Relaxed structures from a DFT study of CCHC(CC)CHCHCC adsorbed on Ru(0001) precovered with 9.8 O per nm²

They can include metastable forms and reference structures, such as a clean host or a free molecule. Learned potentials proposed many of the starting structures, and made any amorphous part.

A slab (C9H3O10Ru64), relaxed in rev-vdW-DF2 with the first 32 atoms held:
86
Lattice="10.8425 0 0 -5.4212 9.3898 0 0 0 25" pbc="T T F"
Ru 0 1.565 6
Ru 2.711 1.565 6
Ru 5.421 1.565 6
Ru 8.132 1.565 6
Ru -1.355 3.912 6
Ru 1.355 3.912 6
Ru 4.066 3.912 6
Ru 6.777 3.912 6
Ru -2.711 6.26 6
Ru 0 6.26 6
Ru 2.711 6.26 6
Ru 5.421 6.26 6
Ru -4.066 8.607 6
Ru -1.355 8.607 6
Ru 1.355 8.607 6
Ru 4.066 8.607 6
Ru 1.355 0.783 8.138
Ru 4.066 0.783 8.138
Ru 6.777 0.783 8.138
Ru 9.487 0.783 8.138
Ru 0 3.13 8.138
Ru 2.711 3.13 8.138
Ru 5.421 3.13 8.138
Ru 8.132 3.13 8.138
Ru -1.355 5.477 8.138
Ru 1.355 5.477 8.138
Ru 4.066 5.477 8.138
Ru 6.777 5.477 8.138
Ru -2.711 7.825 8.138
Ru 0 7.825 8.138
Ru 2.711 7.825 8.138
Ru 5.421 7.825 8.138
Ru 2.696 6.262 10.23
Ru 5.382 6.289 10.194
Ru -4.069 8.593 10.239
Ru -1.336 8.58 10.243
Ru 0 1.568 10.287
Ru 2.715 1.553 10.269
Ru 5.428 1.557 10.269
Ru 8.137 1.575 10.262
Ru -1.359 3.919 10.288
Ru 1.352 3.908 10.304
Ru 4.062 3.895 10.254
Ru 6.795 3.893 10.253
Ru -2.681 6.252 10.276
Ru -0.015 6.25 10.252
Ru 1.342 8.597 10.268
Ru 4.067 8.631 10.26
Ru 4.061 5.492 12.28
Ru 6.668 5.501 12.274
Ru 4.091 0.732 12.448
Ru 5.402 3.228 12.382
Ru -2.729 7.786 12.409
Ru 2.744 7.827 12.432
Ru 5.454 7.77 12.385
Ru 1.343 0.728 12.473
Ru 6.812 0.797 12.49
Ru 9.495 0.83 12.509
Ru 2.791 3.167 12.476
Ru 1.373 5.484 12.476
Ru -0.037 7.787 12.493
Ru 0.108 3.123 12.608
Ru 8.079 3.185 12.653
Ru -1.462 5.462 12.728
O 2.743 1.535 13.628
C 5.449 1.641 13.608
O 2.831 6.266 13.64
O 4.13 8.551 13.63
O 0.045 1.508 13.743
O -4.067 8.46 13.688
O -1.407 8.544 13.699
O 1.368 8.576 13.661
O 8.132 1.543 13.771
O -1.24 3.806 13.826
O 0.027 6.262 13.755
C 1.499 3.948 13.86
C 7.736 5.283 13.922
C 6.85 4.275 14.145
C 5.139 2.501 14.659
C 2.559 3.97 14.652
C 5.654 3.82 14.858
H 4.244 2.256 15.241
C 3.383 4.566 15.589
C 4.788 4.695 15.575
H 5.212 5.57 16.074
H 2.84 5.164 16.333
